Computed values

| compound | case | method | remark | result |
|---|---|---|---|---|
| bond scission in TiI4* yielding TiI3* + I* on TiSi2(111) (Strukturbericht C54, Si-terminated, 8.8 preadsorbed Si* per nm²) | surface cell area 1.36 nm² | RPBE//rev-vdW-DF2 | the reactant is unbound in this method, so this means little | activation energy from the adsorbed reactant 0.29 eV |
| the aqueous cleavage of the Ge-Ge bond of GeF3-GeH3 (a cluster model of germanium) by HF2⁻ | 3 further explicit waters, etchant at 1 mol/L, associative path | ωB97M-V/C-PCM//B3LYP-D4 | this method missed its lab check; the change with temperature is unreliable; B3LYP-D4 and ωB97M-V disagree, so the saddle may be misplaced; ωB97M-V's barriers for Ge and SiGe are far above those from measured etch rates | log10 of the per-bond transition state theory rate in s⁻¹ at 80 °C in 1 M etchant -6.1 |
| (Y, Mo)-codoped t-ZrO<sub>2</sub> (P42/nmc) with dopants on 12.5% and 6.25% of cation sites, respectively | stress-free, one quasi-random Zr26Y4Mo2O64 cell | r2SCAN+rVV10 | - | Y effective coordination number 7.6; average bond length l<sub>av</sub> of Y 2.305 angstrom; Zr effective coordination number 6.7; average bond length l<sub>av</sub> of Zr 2.158 angstrom; Mo effective coordination number 4.2; average bond length l<sub>av</sub> of Mo 1.812 angstrom |
| H interstitial near the amorphous HfO<sub>2</sub>/amorphous InGaZn<sub>4</sub>O<sub>7</sub> interface | 1.6 Å into the amorphous InGaZn4O7 from interface 2, bonded to 1 O at charge +1, bonded to 1 Hf + 2 Zn at charge -1 | HISS | one site in one model; one charge is only metastable; its depth differs with its charge; the same calculation in HSE06 missed its lab check | thermodynamic transition level ε(+1/-1) relative to the valence band maximum of amorphous InGaZn<sub>4</sub>O<sub>7</sub> 4.32 eV |
| O vacancy in the near-interface region of amorphous Al<sub>2</sub>O<sub>3</sub> on (001)-oriented bixbyite In<sub>2</sub>O<sub>3</sub> | 0.1 Å into the bixbyite In2O3 from interface 2, total charge 0, reaction: the O vacancy + H2 → 2 H on its cations | r2SCAN | one path at one site in one model; may include a change elsewhere in the stack; more than one step, with one saddle converged; only H's modes are counted; not checked against measurements | zero-point energy of the transition state minus that of the reactant state, with hydrogen -0.145 eV; ΔE<sub>ZPE</sub>‡ (forward, D) -0.102 eV; zero-point shift of the backward barrier, protium -0.076 eV; ZPE correction to the reverse activation energy (D) -0.054 eV; reaction ZPE change, products minus reactants, with ¹H -0.069 eV; ΔE<sub>ZPE</sub> (reaction, D) -0.049 eV |
| Zn and Hf co-doped wurtzite Al<sub>0.67</sub>Sc<sub>0.33</sub>N (2.08% and 2.08% of cation sites, respectively) | stress-free, one quasi-random Al30Sc16HfZnN48 cell | r2SCAN+rVV10 | - | ε<sub>⊥</sub>^S (static, E ⊥ c) 9.57; static relative permittivity ε<sub>r</sub> along c at constant strain 13.59 |
| protolysis of HS<sub>2</sub>O<sub>3</sub>⁻ in water (HS<sub>2</sub>O<sub>3</sub>⁻ ⇌ S<sub>2</sub>O<sub>3</sub>²⁻ + H⁺) | ligand, in any protonation state: thiosulfate | LC-ωPBE-D3(BJ)/SMD//B3LYP-D4 with no outer waters and a literature proton hydration energy | the same calculation in ωB97M-V/SMD missed its lab check; the method's mean absolute error on like measurements is 3.8 log units | pKa (25 °C) 10.7 |
| coherent rutile TiO<sub>2</sub>/HfO<sub>2</sub> multilayer with periodic (001) stacking | 3 and 3 cation planes in turn, stress-free, space group Pm, the ideal rutile cell's axes a ≤ b | r2SCAN+rVV10 | not checked against measurements; functionals give different space groups; undoped rutile TiO2 comes out much too soft | mean polar off-centring of titanium along the a axis 0.015 angstrom; b component of the average Ti polar displacement 0.092 angstrom; average polar shift of Ti in the c direction 0.000 angstrom |